Calculated properties

Within binary-encounter-Bethe (BEB) theory on G0W0 levels//ωB97X-D3(BJ), gaseous TaCl5(PH3) (name: pentachloro(phosphine)tantalum) (remark: not checked against measurements) is found to have an electron-impact TICS at 12 eV of 0.599 Å², an electron-impact TICS at 15 eV of 4.07 Å², an electron-impact TICS at 20 eV of 10.9 Å², an electron-impact TICS at 30 eV of 19.6 Å², an electron-impact TICS at 50 eV of 25.9 Å² and an electron-impact TICS at 70 eV of 26.8 Å².
Within binary-encounter-Bethe (BEB) theory on G0W0 levels//ωB97X-D3(BJ), gaseous [AlBr3]2 (name: aluminium tribromide dimer) (remark: not checked against measurements) is found to have an electron-impact TICS at 12 eV of 0.866 Å², an electron-impact TICS at 15 eV of 5.62 Å², an electron-impact TICS at 20 eV of 13.5 Å², an electron-impact TICS at 30 eV of 22.9 Å², an electron-impact TICS at 50 eV of 29.0 Å² and an electron-impact TICS at 70 eV of 29.3 Å².
gaseous Ga(SiCl3)Cl2 (name: dichloro(trichlorosilyl)gallium) was studied in binary-encounter-Bethe (BEB) theory on G0W0 levels//ωB97X-D3(BJ) (remark: not checked against measurements), where its electron-impact TICS at 12 eV equals 0.160 Å², its electron-impact TICS at 15 eV equals 2.65 Å², its electron-impact TICS at 20 eV equals 8.11 Å², its electron-impact TICS at 30 eV equals 15.2 Å², its electron-impact TICS at 50 eV equals 20.8 Å² and its electron-impact TICS at 70 eV equals 21.7 Å².